[HSE06@PBE] Ge2PBr, I substituting for Br in a sheet, 1 in 8 (remark: doubtful): electron affinity = 4.07 eV